GaAl3As2P2 (space group No. 6) / r2SCAN / shear modulus (VRH average): 49.64 GPa / Hill-averaged Young's modulus: 124.1 GPa / νH: 0.250 / Vickers hardness HV from an empirical formula: 7.496 GPa / longitudinal wave velocity of the polycrystalline aggregate: 6.536 km s⁻¹ / S-wave velocity of the polycrystalline material: 3.774 km s⁻¹
SrNi2Ga2 (space group No. 129) / SevenNet-l3i5 (machine-learned potential) / shear modulus (VRH average): 16.85 GPa / Hill-averaged Young's modulus: 47.27 GPa / elastic modulus C11: 110.5 GPa / elastic modulus C12: 51.89 GPa / elastic modulus C13: 76.04 GPa / elastic modulus C33: 111.0 GPa
MoPd8 (space group No. 139) / MEAM (force field) / shear modulus (VRH average): 55.82 GPa / Hill-averaged Young's modulus: 153.8 GPa / elastic modulus C11: 302.8 GPa / elastic modulus C12: 139.1 GPa / elastic modulus C13: 187.9 GPa / elastic modulus C33: 250.2 GPa
CoPt4Ni4 (space group No. 139) / EAM (force field) / shear modulus (VRH average): 56.65 GPa / Hill-averaged Young's modulus: 155.9 GPa / elastic modulus C11: 302.1 GPa / elastic modulus C12: 139.9 GPa / elastic modulus C13: 189.6 GPa / elastic modulus C33: 250.7 GPa
KMgZn3Bi3 (space group R3m) / PET-OMat-S (machine-learned potential) / shear modulus (VRH average): 9.55 GPa / Hill-averaged Young's modulus: 25.04 GPa / maximum phonon frequency at Γ (simulation cell): 241.1 cm⁻¹ / νH: 0.311 / longitudinal wave velocity of the polycrystalline aggregate: 2.410 km s⁻¹ / S-wave velocity of the polycrystalline material: 1.263 km s⁻¹
Co3Pt5 (space group No. 123) / MEAM (force field) / shear modulus (VRH average): 80.73 GPa / Hill-averaged Young's modulus: 217.9 GPa / elastic modulus C11: 370.9 GPa / elastic modulus C12: 197.4 GPa / elastic modulus C13: 195.8 GPa / elastic modulus C33: 280.4 GPa
MgScHf (space group No. 129) / PET-OMat-S (machine-learned potential) / shear modulus (VRH average): 28.72 GPa / Hill-averaged Young's modulus: 73.92 GPa / elastic modulus C11: 104.5 GPa / elastic modulus C12: 25.66 GPa / elastic modulus C13: 48.74 GPa / elastic modulus C33: 67.51 GPa
Sr4Ni4Sb3AsN2 (space group P1) / MACE-MPA-0 (machine-learned potential) / shear modulus (VRH average): 19.43 GPa / Hill-averaged Young's modulus: 51.18 GPa / maximum phonon frequency at Γ (simulation cell): 690.6 cm⁻¹ / formation energy referenced to the C2/m phases of Sr2Ni2As2N and Sr2Ni2Sb2N: 8.610 meV per atom / νH: 0.317 / longitudinal wave velocity of the polycrystalline aggregate: 3.496 km s⁻¹
Mg2HgZnSe2S2 (space group C2) / PET-OMat-S (machine-learned potential) / shear modulus (VRH average): 19.19 GPa / Hill-averaged Young's modulus: 51.18 GPa / maximum phonon frequency at Γ (simulation cell): 328.2 cm⁻¹ / formation energy referenced to the I-42m phases of Mg2HgZnSe4 and Mg2HgZnS4: 3.918 meV per atom / νH: 0.333 / longitudinal wave velocity of the polycrystalline aggregate: 4.149 km s⁻¹
Pd2CuAl (space group No. 139) / PET-MAD-S 1.6 (machine-learned potential) / shear modulus (VRH average): 41.63 GPa / Hill-averaged Young's modulus: 114.0 GPa / elastic modulus C11: 212.6 GPa / elastic modulus C12: 87.24 GPa / elastic modulus C13: 140.8 GPa / elastic modulus C33: 150.0 GPa
Ti3Mo2Pt (space group No. 65) / MACE-MPA-0 (machine-learned potential) / shear modulus (VRH average): 55.38 GPa / Hill-averaged Young's modulus: 149.9 GPa / νH: 0.354 / longitudinal wave velocity of the polycrystalline aggregate: 5.107 km s⁻¹ / S-wave velocity of the polycrystalline material: 2.430 km s⁻¹ / Debye temperature from elastic constants: 325.3 K
Ba2SrCaS4 (space group Cmmm) / PET-OMat-S (machine-learned potential) / shear modulus (VRH average): 28.16 GPa / Hill-averaged Young's modulus: 69.89 GPa / maximum phonon frequency at Γ (simulation cell): 260.2 cm⁻¹ / formation energy referenced to the Cmmm phases of Sr3CaS4 and Ba3CaS4: 37.84 meV per atom / νH: 0.241 / longitudinal wave velocity of the polycrystalline aggregate: 4.740 km s⁻¹
Cs2AuCuSeS (space group No. 1) / PBEsol (remark: doubtful: it relaxed to a cell whose proportions differ from the given one's by over 8%) / shear modulus (VRH average): 6.25 GPa / Hill-averaged Young's modulus: 16.62 GPa / νH: 0.331 / longitudinal wave velocity of the polycrystalline aggregate: 2.232 km s⁻¹ / S-wave velocity of the polycrystalline material: 1.123 km s⁻¹ / Debye temperature from elastic constants: 114.0 K
Ga2TeS (space group No. 8) / rev-vdW-DF2 / shear modulus (VRH average): 16.65 GPa / Hill-averaged Young's modulus: 41.81 GPa / νH: 0.255
SrZn3 (space group C2/m) / PET-OMAD-S (machine-learned potential) / shear modulus (VRH average): 18.94 GPa / Hill-averaged Young's modulus: 50.38 GPa / νH: 0.330 / longitudinal wave velocity of the polycrystalline aggregate: 3.522 km s⁻¹ / S-wave velocity of the polycrystalline material: 1.775 km s⁻¹ / Debye temperature from elastic constants: 219.8 K
Cs3RbPd2Se4 (space group No. 8) / HSE06 / shear modulus (VRH average): 11.64 GPa / Hill-averaged Young's modulus: 30.52 GPa / formation energy referenced to the Immm phases of Rb2PdSe2 and Cs2PdSe2: 3.644 meV per atom / νH: 0.312 / longitudinal wave velocity of the polycrystalline aggregate: 2.849 km s⁻¹ / S-wave velocity of the polycrystalline material: 1.491 km s⁻¹